Computed values

compound, space group, method, directionally averaged hole effective mass (harmonic mean) [m0]
SbScS2Te, Imm2, PBEsol, 0.722